gas-phase oxidative addition MoHCp(CO)2 + H2O → MoH2Cp(OH)(CO)2
functional: ωB97X-D3(BJ)
ΔS‡ (298 K, 1 bar, singlet path, vs. separated reactants): -153.4 J/(mol K)
vibrational zero-point component of Δ‡H on the singlet PES referenced to the separated reactants: -2.0 kJ/mol

ligand-exchange pathway from GeCl3CH3 + Al(CH3)3 to GeCl2(CH3)2 + Al(CH3)2Cl in the gas phase
functional: ωB97X-D3(BJ)
ΔS‡ (298 K, 1 bar, singlet path, vs. separated reactants): -192.6 J/(mol K)
vibrational zero-point component of Δ‡H on the singlet PES referenced to the separated reactants: 9.0 kJ/mol

gas-phase reaction MoH2Cp2 + Si(OH)(CH3)(OSiH3)2 → MoH(OSi(CH3)(OSiH3)2)Cp2 + H2, second reactant: a molecular model of a silanol beside a methyl; surface modeled: a low-k organosilicate
functional: ωB97X-D3(BJ)
ΔS‡ (298 K, 1 bar, singlet path, vs. separated reactants): -199.7 J/(mol K)
vibrational zero-point component of Δ‡H on the singlet PES referenced to the separated reactants: -6.2 kJ/mol

oxidative addition reaction RhCl(CO)2 + PH3 → RhH(PH2)Cl(CO)2 in the gas phase
functional: ωB97X-D3(BJ)
ΔS‡ (298 K, 1 bar, singlet path, vs. separated reactants): -152.4 J/(mol K)
vibrational zero-point component of Δ‡H on the singlet PES referenced to the separated reactants: 2.7 kJ/mol

gas-phase ligand exchange Pt(CH3)2(cod) + SiH3N(CH3)2 → Pt(N(CH3)2)(CH3)(cod) + SiH3CH3, cod: 1,5-cyclooctadiene
functional: ωB97X-D3(BJ)
ΔS‡ (298 K, 1 bar, singlet path, vs. separated reactants): -234.4 J/(mol K)
vibrational zero-point component of Δ‡H on the singlet PES referenced to the separated reactants: 11.5 kJ/mol

gas-phase abstraction reaction of In(CH3)3 with CF3 to give In(CH2)(CH3)2 and CHF3
functional: ωB97X-D3(BJ)
activation entropy at 298 K and 1 bar relative to the separated reactants on the doublet surface: -163.0 J/(mol K)
ΔZPVE from the separated reactants to the doublet TS: -9.7 kJ/mol

gas-phase reaction Ir(Me-amd)(CO)2 + CH3CH2I → Ir(Me-amd)(C2H5)I(CO)2, Me-amd: N,N'-dimethylacetamidinate
functional: ωB97X-D3(BJ)
ΔS‡ (298 K, 1 bar, singlet path, vs. separated reactants): -183.5 J/(mol K)
vibrational zero-point component of Δ‡H on the singlet PES referenced to the separated reactants: -1.3 kJ/mol

reaction of PtF6 with HCOOH to form Pt(HCOO)F5 and HF in the gas phase
functional: ωB97X-D3(BJ)
ΔS_act at 298 K and 1 bar (triplet PES, separated reactants as reference): -122.7 J/(mol K)
ΔZPE‡ relative to separated reactants (triplet path): -10.2 kJ/mol

gas-phase abstraction reaction of ScBr3 with CH3 to give ScBr2 and CH3Br
functional: ωB97X-D3(BJ)
activation entropy at 298 K and 1 bar relative to the separated reactants on the doublet surface: -120.5 J/(mol K)
ΔZPVE from the separated reactants to the doublet TS: 12.0 kJ/mol